We ran HISS on CaZn$_4$Al$_2$ in I4/mmm and found that its N(E) within ~0.4 eV of E$_F$ is 0.337 states/eV per atom.

When NiCd$_3$ in Pm-3m is calculated with BLYP, the N(E) within ~0.2 eV of E$_F$ is 0.424 states/eV per atom and the mean Fermi velocity ⟨v$_F$⟩ is 8.550 10⁵ m/s.

We ran r2SCAN on a (010)-oriented Si surface in P2$_1$/m (H-capped slab of thickness 7.7 Å) and found that its ionization potential is 5.28 eV.

We ran r²SCAN+rVV10+SOC on a neutral Al interstitial in In4GaAl3N8 in Pm (32-atom cell, from the pure elements) (remark: doubtful: it includes the strain energy of another functional's geometry) and found that its formation energy E$_f$ is 3.79 eV.